Calculated properties

compound  symmetry  case  theory  remark  isotropic ¹¹⁹Sn hyperfine coupling a [MHz]  axial ¹¹⁹Sn hyperfine coupling b (A∥ = a + 2b) [MHz]
rutile tin(IV) oxide  No. 136  yttrium substituting for tin, charge +1, spin 1, about C2v symmetry, nucleus: Sn with 6 O at 2.00 to 2.16 Å, 2.16 Å from the atom with the most spin, mean of 2 alike  PBEsol on HSE06 geometries  not a gapped ground state in this method; the isotropic part lacks core polarization  79.1  1.59